First-principles data

TiCuZn (No. 189); r²SCAN; ⟨V_Bader⟩(Ti): 11.0 Å^3; ⟨V_Bader⟩(Cu): 15.7 Å^3; ⟨V_Bader⟩(Zn): 15.1 Å^3
C14H14N4S2 (No. 14); r²SCAN+rVV10; ⟨V_Bader⟩(C): 9.6 Å^3; ⟨V_Bader⟩(H): 6.0 Å^3; ⟨V_Bader⟩(N): 14.2 Å^3; ⟨V_Bader⟩(S): 31.0 Å^3